DFT results

According to r2SCAN+rVV10, the band of the Si-O stretch of OH bonded to Si (mixed with the motion of the slab's own bonds; the higher in wavenumber of 2 such; 2 modes per cell) at the reacting site after the step O-SiMe3* + SiH2Cl2 → O-SiH2Cl* + SiMe3Cl (earlier: SiMe3(NMe2) binds at O-H and loses NMe2 as HNMe2) on hydroxylated α-cristobalite SiO₂(101) (single silanols, 4.9 OH/nm²) (1.6 nm² cell) (remark: not checked against measurements; the product may have lower forms) has an IR intensity per cell from the dynamic dipole normal to the surface of 77 km/mol.